Simulation summary

We ran r²SCAN on γ-TaNO (biaxially strained by +0.8% in the (001) plane) and found that its longest O–X distance (X = first-shell neighbor) is 1.991 Å and its lattice strain perpendicular to the (001) planes is -0.455 %.
We ran HSE on TaLaSn₂O₆ (space group C2/m, #12) and found that its calculated direct gap E_g,dir is 3.048 eV.